Calculated properties

AgAlSeS (I212121) by r2SCAN meta-GGA (remark: doubtful: the cell is unstable against strain in DFT) -> bulk modulus 64 GPa
Ti4Ta3MoC6 (P1) by PET-MAD-S 1.6 (machine-learned potential) -> bulk modulus 202 GPa
Nb2W4PtAl (Pm) by PET-OMat-S (machine-learned potential) -> bulk modulus 229 GPa
Si2S (P2_1/m) by rev-vdW-DF2 (remark: doubtful: it relaxed to a cell whose proportions differ from the given one's by over 8%) -> bulk modulus 39 GPa
NbW2Ge2Si4 (I4mm) by MACE-MPA-0 (machine-learned potential) -> bulk modulus 230 GPa
Co2CuAl4 (I4/mmm) by MACE-MPA-0 (machine-learned potential) -> bulk modulus 121 GPa
Ba2AgSbO6 (I4/m) by HSE06 hybrid DFT -> bulk modulus 112 GPa
ordered Rb0.5K0.5MnCl3 (Cmmm) by PET-OMat-S (machine-learned potential) -> bulk modulus 32 GPa
Ag3SF2 (Immm) by PET-MAD-S 1.6 (machine-learned potential) -> bulk modulus 78 GPa
Cs2KInF4 (Cm) by r2SCAN meta-GGA -> bulk modulus 20 GPa
Sr6Sn2O (P-3m1) by r2SCAN meta-GGA -> bulk modulus 32 GPa
ordered Hf0.75Zr0.25PdGe (Pm) by DFT (PBEsol) -> bulk modulus 171 GPa
MnFeCo3Pd3 (C2/m) by MACE-MPA-0 (machine-learned potential) -> bulk modulus 162 GPa
Y2Se2Te (Immm) by HSE12 -> bulk modulus 43 GPa
Zr3NbC2N2 (P-6m2) by DFT (PBEsol) -> bulk modulus 265 GPa
Ta2NiPd3Au2 (C222) by SevenNet-0 (machine-learned potential) -> bulk modulus 210 GPa
Ca3Mg2Al (P4/mmm) by PET-MAD-S 1.6 (machine-learned potential) -> bulk modulus 29 GPa
MgYHgTl (F-43m) by DFT (PBEsol) -> bulk modulus 62 GPa
ordered Zr0.5Ti0.5SSe (P2/m) by HSE06+D3(BJ) -> bulk modulus 47 GPa
ordered TiSbTe0.75Se0.25 (C2) by PET-MAD-S 1.6 (machine-learned potential) -> bulk modulus 73 GPa
Mg2Sc3Pd4 (P-3m1) by DFT (PBEsol) -> bulk modulus 95 GPa
Co2Ag (P-3m1) by MACE-MPA-0 (machine-learned potential) -> bulk modulus 153 GPa
Ir5Rh2Co7 (P3m1) by MACE-MPA-0 (machine-learned potential) -> bulk modulus 275 GPa
Ag2Cu3Al (P2/m) by MACE-MPA-0 (machine-learned potential) -> bulk modulus 105 GPa
NaLi3Ti4Ir4Sn4 (P-43m) by DFT (PBEsol) -> bulk modulus 153 GPa
Ba2RuAlO6 (Fm-3m) by r2SCAN meta-GGA (remark: not the ground state) -> bulk modulus 175 GPa
CaTi2InGa3 (Fmm2) by r2SCAN meta-GGA -> bulk modulus 85 GPa
Sc2RhPd (Immm) by r2SCAN meta-GGA -> bulk modulus 135 GPa
Ti6C2N (P4_2/mnm) by MACE-MPA-0 (machine-learned potential) -> bulk modulus 193 GPa
Nb8Mo (I4/mmm) by DFT (PBEsol) -> bulk modulus 190 GPa
Ag2SiSTe2 (Cmc21) by PET-MAD-S 1.6 (machine-learned potential) -> bulk modulus 43 GPa
Y6FeSn2 (P-62m) by PET-OMat-S (machine-learned potential) -> bulk modulus 51 GPa